DFT results

1. a single Mo adatom on Al(111) with Ru in a quarter of its top layer: r²SCAN+rVV10 (remark: the adatom is metastable, as it's lower once it enters or rearranges the surface; the adatom is partly embedded, or the surface buckles under it; functionals disagree on its spin; the added element's arrangement is assumed) ΔE for adatom–surface atom exchange -1.357 eV
2. lone Co atom adsorbed on Cu(110) with both in-plane lattice constants expanded by 3%: r²SCAN+rVV10 (remark: the adatom is metastable, as it's lower once it enters or rearranges the surface) ΔE for adatom–surface atom exchange -0.075 eV